TiSi2(111) surface reaction Si2H6* → SiH3SiH2* + H* (C54 structure, Si-terminated slab, 8.8 at./nm² of preadsorbed Br), supercell area of 1.36 nm² / rev-vdW-DF2 (remark: the layer has a lower arrangement that the search missed; the surface itself rearranges; the search may have missed a lower arrangement of the layer; may include a further rebuilding of the surface; the layer is metastable) / d(Si–H) at the transition state for the bond being cleaved 1.93 Å / ν_imag of the transition state (magnitude, slab frozen) 880 1/cm / transition-state net Bader charge of the adsorbate -0.30 e / ZPVE correction to the forward barrier height -0.06 eV
SiHF2* dissociation to SiF2* + H* on Si-terminated IrSi(011) (cell axes ordered b < a < c) / rev-vdW-DF2 (remark: the barrier may be far too high, as the path may not begin at the reactant's lowest pose) / d(Si–H) at the transition state for the bond being cleaved 1.90 Å / ν_imag of the transition state (magnitude, slab frozen) 58 1/cm / transition-state net Bader charge of the adsorbate 0.00 e / ZPVE correction to the forward barrier height 0.00 eV
the reaction SiH2OH* → SiHOH* + H* on Si-terminated tetragonal MoSi2(112) / rev-vdW-DF2 (remark: the barrier may be too low, as DFT didn't follow the whole path) / d(Si–H) at the transition state for the bond being cleaved 1.80 Å / ν_imag of the transition state (magnitude, slab frozen) 286 1/cm / transition-state net Bader charge of the adsorbate -0.02 e / ZPVE correction to the forward barrier height -0.05 eV
the reaction SiH3N(C(CH3)(NCH(CH3)2))(CH(CH3)2)* → SiH2N(C(CH3)(NCH(CH3)2))(CH(CH3)2)* + H* on Si-terminated CoSi2(111) / rev-vdW-DF2 / d(Si–H) at the transition state for the bond being cleaved 1.66 Å / ν_imag of the transition state (magnitude, slab frozen) 237 1/cm / transition-state net Bader charge of the adsorbate -0.44 e / ZPVE correction to the forward barrier height -0.07 eV
cleavage of hydrogen from surface-bound SiH3CH3, with SiH2CH3 and H both staying adsorbed, on NiSi2(111) terminated by silicon / rev-vdW-DF2 / d(Si–H) at the transition state for the bond being cleaved 1.76 Å / ν_imag of the transition state (magnitude, slab frozen) 557 1/cm / transition-state net Bader charge of the adsorbate -0.19 e / ZPVE correction to the forward barrier height -0.07 eV
SiHN(CH3)2* → SiN(CH3)2* + H* step on the Si-terminated RhSi(011) slab (MnP prototype, axes b < a < c) / rev-vdW-DF2 / d(Si–H) at the transition state for the bond being cleaved 2.04 Å / ν_imag of the transition state (magnitude, slab frozen) 98 1/cm / transition-state net Bader charge of the adsorbate 0.21 e / ZPVE correction to the forward barrier height -0.07 eV
SiHN(CH3)2* dissociation to SiN(CH3)2* + H* at the (110) surface of molybdenum / rev-vdW-DF2 / d(Si–H) at the transition state for the bond being cleaved 1.83 Å / ν_imag of the transition state (magnitude, slab frozen) 191 1/cm / transition-state net Bader charge of the adsorbate -0.35 e / ZPVE correction to the forward barrier height -0.05 eV
the reaction SiHF2* → SiF2* + H* on Si-terminated TaSi2(10-12) / rev-vdW-DF2 / d(Si–H) at the transition state for the bond being cleaved 2.03 Å / ν_imag of the transition state (magnitude, slab frozen) 218 1/cm / transition-state net Bader charge of the adsorbate -0.53 e / ZPVE correction to the forward barrier height -0.08 eV
elementary step SiH4* + Cl* ⟶ SiH3* + HCl* on Cl-precovered Rh(111) at 6.0 Cl per nm², supercell area of 1.01 nm² / rev-vdW-DF2 / d(Si–H) at the transition state for the bond being cleaved 2.93 Å / H–Cl distance in the transition state, forming bond 1.31 Å / ν_imag of the transition state (magnitude, slab frozen) 161 1/cm / transition-state net Bader charge of the adsorbate 0.81 e / ZPVE correction to the forward barrier height -0.05 eV
reaction SiH2OC(CH3)(CHC(CH3)(O))* → SiHOC(CH3)(CHC(CH3)(O))* + H* on Ni/Si-terminated NiSi(010) (axes b < a < c) / rev-vdW-DF2 / d(Si–H) at the transition state for the bond being cleaved 2.34 Å / ν_imag of the transition state (magnitude, slab frozen) 435 1/cm / transition-state net Bader charge of the adsorbate -1.81 e / ZPVE correction to the forward barrier height -0.06 eV
SiH3F* dissociation to SiH2F* + H* on Si-terminated PtSi(011) (cell axes ordered b < a < c) / rev-vdW-DF2 / d(Si–H) at the transition state for the bond being cleaved 1.69 Å / ν_imag of the transition state (magnitude, slab frozen) 156 1/cm / transition-state net Bader charge of the adsorbate -0.20 e / ZPVE correction to the forward barrier height -0.03 eV
SiHF* dissociation to SiF* + H* over the Ru/Si-terminated CsCl-type RuSi(110) slab / rev-vdW-DF2 / d(Si–H) at the transition state for the bond being cleaved 2.42 Å / ν_imag of the transition state (magnitude, slab frozen) 360 1/cm / transition-state net Bader charge of the adsorbate -0.09 e / ZPVE correction to the forward barrier height -0.08 eV
dissociation of adsorbed SiH2N(CH3)2 into adsorbed SiHN(CH3)2 and an adsorbed H atom on Ni-terminated δ-Ni2Si(100) (axes b < a < c) / rev-vdW-DF2 / d(Si–H) at the transition state for the bond being cleaved 2.30 Å / ν_imag of the transition state (magnitude, slab frozen) 499 1/cm / transition-state net Bader charge of the adsorbate 0.30 e / ZPVE correction to the forward barrier height -0.06 eV
the reaction SiHI2* → SiI2* + H* on Si-terminated TiSi(210) (axes b < c < a) / rev-vdW-DF2 (remark: the barrier may be far too high, as the path may not begin at the reactant's lowest pose) / d(Si–H) at the transition state for the bond being cleaved 1.91 Å / ν_imag of the transition state (magnitude, slab frozen) 695 1/cm / transition-state net Bader charge of the adsorbate -0.72 e / ZPVE correction to the forward barrier height -0.08 eV